## zinc-blende GaAs in F-43m, Si on As's site next to Si on As's site
DFT-HSE06 results
(0/-) charge transition level above the VBM: 0.11 eV
(0/-) charge transition level below the CBM: 1.24 eV
(-/2-) charge transition level above the VBM: 0.33 eV
(-/2-) charge transition level below the CBM: 1.01 eV

## Cu3SrBa in P3m1, No. 156
r²SCAN+rVV10 results
calculated monolayer bandgap Eg: 0.00 eV

## L12 PtFe3(110) slab, terminated by a half layer of Fe, with FePt beneath
DFT-r2SCAN results
specific surface energy: 2.22 J/m²

## C8H7NdO9(011) slab in P-1, No. 2, H-terminated, with a half layer of H and O beneath, from the bulk band edges
DFT-HSE06 results
remark: 4f levels left out
electron affinity (EA): 1.35 eV

## L12 Co3V(111) slab, Co3V-terminated, with Co3V beneath
DFT-r2SCAN results
m_loc of the uppermost Co sites: 1.61 Bohr magnetons
m_loc of the uppermost V sites: 1.70 Bohr magnetons

## rock-salt magnesium oxide in Fm-3m, No. 225, iron interstitial migration, neutral, unpaired electrons: 2
DFT-HSE06 results
three-dimensional migration energy: 0.09 eV

## BeNa2SiO4 in P21/c, No. 14, substitutional promethium impurity at the sodium site, atomic position 4e: 0.0, 0.21, 0.11
r²SCAN with HSE06 band edges results
remark: further charges may be stable
unpaired electron count excluding 4f shells at charge +2: 0.00
unpaired electron count excluding 4f shells at charge +1: 1

## Ba2Bi2O2S3 in C2/m, (001) surface, ending in half a plane of S over Bi
r²SCAN+rVV10 results
mean tensile surface stress (τ11 + τ22)/2: -0.1 N/m

## argutite (germania), complex of a substitutional aluminum impurity at the germanium site and an oxygen-site vacancy
DFT-HSE06 results
metastable (+/0) charge transition level above the VBM: 3.14 eV
metastable (+/0) charge transition level below the CBM: 0.60 eV
metastable (0/-) charge transition level above the VBM: 2.75 eV
metastable (0/-) charge transition level below the CBM: 0.99 eV

## ScTeO3F in Pnna, No. 52, substitutional nitrogen impurity at the oxygen site, atomic position 8e: 0.05, 0.16, 0.35
r²SCAN with HSE06 band edges results
(0/-) charge transition level above the VBM: 1.69 eV
(0/-) charge transition level below the CBM: 2.91 eV

## rhodium vanadate (RhVO4) in Cmcm, No. 63, (112)-oriented surface, terminated by a half layer of O, with a half layer of O and O beneath, from the bulk band edges
DFT-HSE06 results
electron affinity (EA): 5.90 eV

## Ga2Zn3CdAg2S8 in P1, No. 1, substitutional neodymium impurity at the cadmium site, Δμ at the growth limit of lowest defect ΔHf
r²SCAN with HSE06 band edges results
defect formation enthalpy with the Fermi energy at midgap: 1.24 eV

## trigonal magnesium bismuthide, substitutional tellurium impurity at the bismuth site
r²SCAN+rVV10 with HSE06 band edges results
(+/0) charge transition level above the VBM: 0.24 eV
(+/0) charge transition level below the CBM: 0.00 eV

## InGaZnO4 in P2/m, N on O's site next to a vacancy of Zn, an ordered alloy
PBE0 results
remark: N_O–v_Zn(+3) can rearrange into a lower defect; the host may rearrange around N_O–v_Zn(+3); N_O–v_Zn(+2) can rearrange into a lower defect; the host may rearrange around N_O–v_Zn(+2); N_O–v_Zn can rearrange into a lower defect
(3+/2+) charge transition level above the VBM: 1.99 eV

## LiTa3O8 in C2/c, C on O's site, site 8f at 0.12 0.2 0.6, in the growth that favours it most
r²SCAN with HSE06 band edges results
remark: further charges may be stable
formation energy at the VBM for charge state -2: 10.86 eV

## Al5C3N in P63mc, No. 186, hydrogen at an interstitial site, Δμ at the growth limit of lowest defect ΔHf
r²SCAN with HSE06 band edges results
remark: further charges may be stable
defect formation enthalpy with the Fermi energy at midgap: 1.11 eV

## cubic boron nitride, substitutional carbon impurity at the boron site
DFT-r2SCAN results
(+/-) charge transition level above the VBM: 4.53 eV

## Nb2Li8O9 in P-1, No. 2, native lithium interstitial, Δμ at the growth limit of lowest defect ΔHf
r²SCAN with HSE06 band edges results
remark: further charges may be stable
defect formation enthalpy with the Fermi energy at midgap: -0.43 eV

## Ga6AgSr(101) slab in P4/mmm, No. 123, Ga-terminated, with 2 Ga beneath and, on the other side, Sr-terminated, with Ga beneath
DFT-r2SCAN results
avg. surface energy γs: 0.90 J/m²
mean direction-averaged surface stress (tensile positive): 0.8 N/m

## W0.744Te0.256S2 in R3m, random alloy
r²SCAN+rVV10 results
average first-neighbour W–S interatomic distance: 2.42 Å
average first-neighbour Te–S interatomic distance: 2.72 Å

## epsilon-molybdenum(VI) oxide, substitutional niobium impurity at the molybdenum site
r²SCAN+rVV10 with HSE06 band edges results
luminescence band width at 300 K for capture of an electron by the defect with charge 0: 0.72 eV

## SnRh2LaGe(100) slab in P4/nmm, No. 129, SnRh2LaGe-terminated, with SnRh2LaGe beneath
DFT-r2SCAN results
outward relaxation of surface La atoms relative to the slab center: -0.26 Å
outward relaxation of surface Sn atoms relative to the slab center: 0.36 Å
outward relaxation of surface Ge atoms relative to the slab center: -0.09 Å

## WVTa(001) slab in Imma, No. 74, Ta-terminated, with 2 W beneath and, on the other side, terminated by 2 V, with Ta beneath
DFT-r2SCAN results
avg. surface energy γs: 3.32 J/m²
mean direction-averaged surface stress (tensile positive): 3.5 N/m

## SnZn2GeP4(110) slab in I-4, No. 82, P-terminated, with ZnGe beneath, from the bulk band edges
DFT-r2SCAN results
ionization potential: 5.51 eV